crystal & symmetry & case & method & result & experiment \\
\hline
ScIrO$_{4}$ & P2$_{1}$/c, #14 & Pd$_{\mathrm{Ir}}$, 1 of 8 replaced & r2SCAN & a 7.383 Å; cell length b 5.121 Å; c-axis lattice parameter 7.174 Å; mean distance between the dopant and its 6 nearest neighbours 2.006 Å; change in cell volume per atom 0.035 % & - \\
rutile TiO$_{2}$ & - & - & HSE06 & a 4.581 Å; c-axis lattice parameter 2.944 Å; density ρ 4.293 g/cm3; average nearest-neighbor distance 1.939 Å; average nearest-neighbor distance around Ti (CN = 6) 1.952 Å & a = 4.584, c = 2.953 Å (rutile), density 4.26 g/cm³ (rutile, specific gravity) \\